When the (433) twin boundary in C11b MoSi2 is calculated with PBEsol + Landauer transport (remark: the same calculation in r2SCAN missed its lab check on pure metals' clean boundaries; sensitive to the cell, as the crystal has few channels), the AR is 15.0 fΩ m², the 1 − T̄ (T̄ = mean electron transmission probability) is 66.3 % and the area-normalized Landauer conductance is 0.04413 ×10¹⁵ S/m². We ran rev-vdW-DF2 on the cyclo[CH(O)CHCH2CH2CHCH] surface species on rhodium (211) and found that its shortest O-Rh distance (adsorbate O, surface Rh) is 1.94 angstrom, its shortest C-Rh distance (adsorbate C, surface Rh) is 2.13 angstrom, its internal O-C bond length of the adsorbate is 1.41 angstrom and its longest intra-adsorbate C-C bond length is 1.53 angstrom. When Co on pristine free-standing 1L h-BN (single atom) (where it lands) is calculated with r2SCAN+rVV10 (remark: this method missed its lab check), the d_⊥ from the sheet mid-plane is 1.83 angstrom. We ran HSE06 on r2SCAN+rVV10 geometries on polar orthorhombic (Pca21) ZrO2 with Ca on 3.12% of the cation sites and compensating vacancies on 1.56% of the O sites ((111) film at -1% biaxial strain, one quasi-random Zr31CaO63 cell, uniform polarization reversal through the tetragonal structure) and found that its theoretical band gap E_g (at the transition state) is 5.29 eV. We ran HISS on a (Si2Ga)≡N• dangling bond near the Si3N4/polar GaN interfaces (1.5 Å into the amorphous Si3N4 from interface 1, the Ga face, (0001), of GaN against Si3N4, total charge 0, reaction: N• + H2 → N-H + H) (remark: one path at one site in one model; the bonds that change differ from those named; the released atom ends up bonded, not free; not checked against measurements) and found that its energy change from the isolated neutral dangling bond and gaseous H2 to the final state is -0.92 eV and its reaction energy at infinite separation of reactants and products is -0.55 eV. We ran DFT-HSE06 on the V_O defect in monoclinic zirconia (on the O site with 4 Zr neighbours at a mean 2.21 Å, net spin 0 μB at charge 0 and 1 μB at charge -1) (remark: from an extrapolated curve; such values missed their lab check) and found that its reorganisation energy λ for q = -1, starting at the q = 0 equilibrium geometry is 0.60 eV and its HR factor, q = -1, starting at the q = 0 geometry is 12. When intact adsorbed HfCl4 on AlN(10-10), with one F on each top Al and one H on each top N (coverage 1.08 per nm²) is calculated with r2SCAN on r2SCAN+rVV10 geometries, the ΔVL on adsorption with respect to the adsorbate-free substrate is 0.85 eV. We ran r2SCAN + Boltzmann transport on fcc Cu(110) with one adsorbed Si atom per cell (108 Å² surface cell) (remark: this method missed its lab check) and found that its drift-momentum loss fraction 1 − p on electron scattering (specular = 0) is 0.450, its resistivity increase due to surface scattering times film thickness, per surface, for thick films, averaged over the direction of current flow is 5.93 μΩ cm nm, its resistivity size-effect coefficient per surface, Δρ × t, thick-film limit, transport along [1-10] is 5.20 μΩ cm nm, its resistivity size-effect coefficient per surface, Δρ × t, thick-film limit, transport along [001] is 6.66 μΩ cm nm, its cross section for diffuse scattering per defect is 37.0 Å² and its rise in ρd above the clean-surface value, normalised to one defect per nm² is 4.86 μΩ cm nm.